First-principles data

We ran r2SCAN+rVV10 on Zr2TiS3Cl3 (space group Pmmn, No. 59) and found that its bulk modulus is 40 GPa.
We ran r2SCAN+rVV10 on Sb2Te2S (space group R3m, No. 160) and found that its bulk modulus is 32 GPa.